With LAK on r2SCAN geometries, we obtain for an O atom (bonded to 1 Ga and 3 Zn; 3.24 Å from the defect) at interstitial H (charge +1; as a hydroxyl; nearest metals Ga at 2.4 Å, Ga at 2.5 Å, Zn at 2.8 Å, Zn at 2.8 Å and Ga at 3.0 Å) in Ga-Zn-O in the amorphous phase (Ga:Zn at. ratio 1:1) (remark: such values missed their lab check; a learned potential made the glass; the sign means little, as η is near 1) a ¹⁷O quadrupolar coupling constant C_Q of -1.79 MHz.
With r²SCAN, we obtain for an In atom (neighbours O at 2.06, 2.10, 2.15 and 2.16 Å; nearest metal Zn at 2.91 Å; 1.86 Å from the defect) at an O vacancy with one H 3.8 Å away (charge 0; as H on metal; the missing O was bonded to 1 In and 2 Zn; the metals nearest to the vacant site are Zn at 1.8 Å, In at 1.9 Å, Zn at 2.1 Å, Zn at 2.5 Å and Zn at 3.2 Å) in reduced-density amorphous InGaZnO4 (ρ = 5.24 g cm⁻³) (remark: a learned potential made the glass; this form is never the stable one in HSE06) a s-orbital spin population in the atom's PAW sphere of 0.031 electrons, a p-projected spin density integrated over the atomic PAW sphere of 0.035 electrons and a spin-up minus spin-down d occupation in the atom's PAW sphere of 0.021 electrons.
Calculations on the gas-phase protolysis ScCp2Cl + CH3OH → Sc(CH3O)CpCl + CpH with PBE0-D3(BJ)//ωB97X-D3(BJ) (remark: the same calculation in ωB97M-V missed its lab check on transition metals' reaction enthalpies) yield an enthalpy change from reactants to products at 298 K of 33.5 kJ mol⁻¹.
Calculations on a Br atom (bonded to Ga; accepting an H bond from O; one of 3 alike) of intact adsorbed GaBr3 on (101) face of alpha-cristobalite SiO2 carrying 4.9 hydroxyls per square nanometre as single silanols (coverage 0.61 per nm²) with PBEsol ΔSCF on r2SCAN+rVV10 geometries (remark: its lab check passed, but had no case like this) yield an E_B(Br 3d5/2) (adsorbate-free surface E_vac = 0, calibrated to one experimental line) of 75.20 eV.
With PBEsol + non-self-consistent spin-orbit coupling on rescaled r2SCAN geometries, we obtain for a free-standing (0001) slab, 1.47 nm thick, of ditantalum nitride [#164] (9 atomic layers, both faces Ta-terminated and cut 1.26 Å above the next N layer) a DOS at E_F of 0.416 states/(eV atom).
Calculations on the Sn_Hf–N_O pair in m-hafnium oxide (charge 0, spin 1/2, on the O site with 3 Hf at a mean 2.08 Å, about C1 symmetry, nucleus: N with 1 Sn at 2.06 Å and 2 Hf at 2.16 to 2.19 Å, part of the defect and with the most spin) with HSE (remark: this charge is never the stable one) yield a p-projected spin magnetization within the atom's PAW sphere of 0.543 electrons.
With r²SCAN, we obtain for vacancy-mediated migration of Bi in Ni2Al3 [#164] (starting from Bi on Ni's site and a vacancy of Ni, whose lowest pair has Bi moved to Al's site) a magnetic moment of Bi at the transition state of 0 Bohr magnetons, a V_rel (saddle point) of 19.0 Å^3, a nearest bismuth-nickel distance at the transition state of 2.47 Å and a nearest bismuth-aluminum distance at the transition state of 2.72 Å.
Calculations on Ta(NH2)Br5* dissociation into TaBr5* + NH2* on the nitrogen-terminated (10-11) surface of ε-TaN with RPBE//rev-vdW-DF2 (remark: the path may rise further; only an estimate, as no saddle converged; a reactant or product has no intact minimum; further bonds break past the saddle) yield a forward barrier E_a,fwd, referenced to the adsorbed reactant of 0.62 eV.